Crystal, Symmetry, Theory, Result
AgRh₃Sc₄, P4/mmm, r2SCAN, interband imaginary permittivity ε″ at 0.5 eV 63; interband imaginary permittivity ε″ at 0.75 eV 49; interband imaginary permittivity ε″ at 1 eV 33; interband imaginary permittivity ε″ at 1.25 eV 23; interband imaginary permittivity ε″ at 1.5 eV 16; interband imaginary permittivity ε″ at 2 eV 8.4
NaAcO2, I41/amd, r2SCAN + spin-orbit coupling, valence-band spin-splitting energy 0.00 meV; linear-in-k valence-band spin-splitting parameter 0.00 eV Å; conduction band spin-splitting energy 0.00 meV; conduction-band spin-splitting coefficient α 0.00 eV Å
Sc3AuZn, Cmcm, r2SCAN, Sc-3d N(E_F) per eV per Sc atom 0.67; Au-5d N(E_F) per eV per Au atom 0.097; Zn-3d N(E_F) per eV per Zn atom 0.009
NbNi₁₅Sn₄, P4/mmm, r2SCAN, formation energy -0.2 eV per atom
AgKSe, P4/nmm, r2SCAN+rVV10 shifted to the HSE06 gap, long-wavelength refractive index 2.37; electronic part of the relative permittivity (ε_el) 5.63; n(589 nm) 2.55; Δn (long-wavelength limit) 0.016; Δn(589 nm) 0.204; energy at which direct absorption first reaches 1 per micrometre 1.46 eV
Cu3CrSe4, I-42m, r2SCAN, electric field gradient V_zz at Cr -0.10 ×10²¹ V/m²; magnitude of the Cr quadrupole coupling constant 0.379 MHz; electric field gradient V_zz at Se 1.05 ×10²¹ V/m²; selenium electric field gradient (EFG) asymmetry parameter 0.70
CoGa₃Sr, P6₃/mmc, r2SCAN, electric field gradient V_zz at Co 1.68 ×10²¹ V/m²; cobalt electric field gradient (EFG) asymmetry parameter 0.00; magnitude of the Co quadrupole coupling constant 17.1 MHz; highest zero-field quadrupole resonance frequency of the Co nuclei 3.66 MHz
Nb₁₂O₃₃W, C2, r2SCAN, 44 component of the elastic stiffness tensor in Voigt notation 51.7 GPa; 55 component of the elastic stiffness tensor in Voigt notation 83.7 GPa; 66 component of the elastic stiffness tensor in Voigt notation 47.5 GPa; 15 component of the elastic stiffness tensor in Voigt notation -45.3 GPa; 25 component of the elastic stiffness tensor in Voigt notation -5.4 GPa; 35 component of the elastic stiffness tensor in Voigt notation 49.2 GPa